{"compound": "FePtNi6", "space_group": "Fm-3m", "system": "+2% biaxial strain in the (111) plane", "method": "revPBE", "computed energy band gap [eV]": 0.00}
{"compound": "RbCaHfNbO6", "space_group": "F-43m", "method": "HSE", "computed energy band gap [eV]": 3.87}
{"compound": "Cd3TeS2", "space_group": "Cmc2_1", "system": "+2.4% uniaxial strain along [100]", "method": "HSE06@PBE", "computed energy band gap [eV]": 1.70}
{"compound": "Cd4CBr4", "space_group": "I4/mmm", "method": "DFT-LDA", "computed energy band gap [eV]": 0.00}